DFT results

Within ωB97M-V/SMD//B3LYP-D4, the transition state in the aqueous cleavage of the Al-O bond of AlF2(H2O)-OAl(OH)2(H2O) (a cluster model of Al2O3) by OH⁻ (3 further explicit waters, etchant at 1 mol/L, hydrolysis; at this point: Al-O breaks) is found to have a Al-O Wiberg bond order (bond to the leaving group) of 0.13, an intrinsic atomic orbital charge on the central Al of 1.56 e and an intrinsic atomic orbital charge on the leaving O of -0.93 e.

the intermediate in the aqueous cleavage of the Al-O bond of Al(OH)2(H2O)-OAl(OH)2(H2O) (a cluster model of Al2O3) by acetic acid (3 further explicit waters, etchant at 1 mol/L, a path on which the metal first binds the new group; at this point: with the bond whole and a new group other than water on the metal) was studied in ωB97M-V/SMD//B3LYP-D4, where its Al-O Wiberg bond order (bond to the leaving group) equals 0.44, its intrinsic atomic orbital charge on the central Al equals 1.51 e and its intrinsic atomic orbital charge on the leaving O equals -0.91 e.

the second intermediate in the aqueous cleavage of the Al-O bond of Al(OH)2(H2O)-OSi(OH)3 (a cluster model of a silicate of Al) by HF2⁻ (3 further explicit waters, etchant at 1 mol/L, a path on which the metal first binds the new group; at this point: with the bond whole and a new group other than water on the metal) was studied in ωB97M-V/SMD//B3LYP-D4, where its Al-O Wiberg bond order (bond to the leaving group) equals 0.58, its intrinsic atomic orbital charge on the central Al equals 1.60 e and its intrinsic atomic orbital charge on the leaving O equals -1.07 e.

Within ωB97M-V/SMD//B3LYP-D4, the third transition state in the aqueous cleavage of the Al-O bond of Al(OH)2(H2O)-OAl(OH)2(H2O) (a cluster model of Al2O3) by HO2⁻ (keeping its O-O bond) (3 further explicit waters, etchant at 1 mol/L, a path on which the metal first binds the new group; at this point: 3 H transfers) is found to have a Al-O Wiberg bond order (bond to the leaving group) of 0.61, an intrinsic atomic orbital charge on the central Al of 1.51 e and an intrinsic atomic orbital charge on the leaving O of -1.11 e.

the second transition state in the aqueous cleavage of the Al-O bond of Al(OH)2(H2O)-OSi(OH)3 (a cluster model of a silicate of Al) by Cl⁻ (3 further explicit waters, etchant at 1 mol/L, a path on which the metal first binds the new group; at this point: Al-O breaks) was studied in ωB97M-V/SMD//B3LYP-D4, where its Al-O Wiberg bond order (bond to the leaving group) equals 0.19, its intrinsic atomic orbital charge on the central Al equals 1.34 e and its intrinsic atomic orbital charge on the leaving O equals -0.87 e.

Within ωB97M-V/SMD//B3LYP-D4, the second intermediate in the aqueous cleavage of the Al-O bond of [Al(OH)3-OSi(OH)3]⁻ (a cluster model of a silicate of Al) by HF (3 further explicit waters, etchant at 1 mol/L, a path on which the metal first binds the new group; at this point: with the bond whole and a new group other than water on the metal) is found to have a Al-O Wiberg bond order (bond to the leaving group) of 0.25, an intrinsic atomic orbital charge on the central Al of 1.50 e, an intrinsic atomic orbital charge on the leaving O of -0.87 e and a Al-F Wiberg bond order (new bond) of 0.48.

TS1 for Al–O cleavage by NH3 in the Al2O3 cluster model Al(OH)2(H2O)-OAl(OH)2(H2O) in aqueous solution (3 further explicit waters, etchant at 1 mol/L, a path on which the metal first binds the new group; at this point: Al-N forms) was studied in ωB97M-V/SMD//B3LYP-D4, where its Al-O Wiberg bond order (bond to the leaving group) equals 0.43, its intrinsic atomic orbital charge on the central Al equals 1.53 e, its intrinsic atomic orbital charge on the leaving O equals -0.90 e and its Al-N Wiberg bond order (forming bond) equals 0.13.

the fourth transition state in the aqueous cleavage of the Al-O bond of Al(OH)2(H2O)-OSi(OH)3 (a cluster model of a silicate of Al) by H3PO4 (3 further explicit waters, etchant at 1 mol/L, a path on which the metal first binds the new group; at this point: Al-O breaks) was studied in ωB97M-V/SMD//B3LYP-D4, where its Al-O Wiberg bond order (bond to the leaving group) equals 0.09, its intrinsic atomic orbital charge on the central Al equals 1.55 e and its intrinsic atomic orbital charge on the leaving O equals -0.90 e.

Within ωB97M-V/SMD//B3LYP-D4, the first transition state in the aqueous cleavage of the Al-O bond of Al(OH)2(H2O)-OAl(OH)2(H2O) (a cluster model of Al2O3) by oxalic acid (3 further explicit waters, etchant at 1 mol/L, a path on which the metal first binds the new group; at this point: Al-O forms and 2 H transfers) is found to have a Al-O Wiberg bond order (bond to the leaving group) of 0.40, an intrinsic atomic orbital charge on the central Al of 1.53 e, an intrinsic atomic orbital charge on the leaving O of -0.88 e and a Al-O Wiberg bond order (forming bond) of 0.27.

Within ωB97M-V/SMD//B3LYP-D4, the second transition state in the aqueous cleavage of the Al-O bond of [Al(OH)3-OSi(OH)3]⁻ (a cluster model of a silicate of Al) by HF (3 further explicit waters, etchant at 1 mol/L, a path on which the metal first binds the new group; at this point: 2 H transfers) is found to have a Al-O Wiberg bond order (bond to the leaving group) of 0.35, an intrinsic atomic orbital charge on the central Al of 1.47 e and an intrinsic atomic orbital charge on the leaving O of -1.01 e.

Within ωB97M-V/SMD//B3LYP-D4, the second intermediate in the aqueous cleavage of the Al-O bond of Al(OH)F(H2O)-OAl(OH)2(H2O) (a cluster model of Al2O3) by H2O2 (keeping its O-O bond) (3 further explicit waters, etchant at 1 mol/L, a path on which the metal first binds the new group; at this point: with the bond whole and a new group other than water on the metal) is found to have a Al-O Wiberg bond order (bond to the leaving group) of 0.38, an intrinsic atomic orbital charge on the central Al of 1.49 e and an intrinsic atomic orbital charge on the leaving O of -0.89 e.

the third intermediate in the aqueous cleavage of the Al-O bond of Al(OH)2(H2O)-OSi(OH)3 (a cluster model of a silicate of Al) by H2O2 (keeping its O-O bond) (3 further explicit waters, etchant at 1 mol/L, a path on which the metal first binds the new group; at this point: with the bond whole and a new group other than water on the metal) was studied in ωB97M-V/SMD//B3LYP-D4, where its Al-O Wiberg bond order (bond to the leaving group) equals 0.33, its intrinsic atomic orbital charge on the central Al equals 1.49 e and its intrinsic atomic orbital charge on the leaving O equals -0.87 e.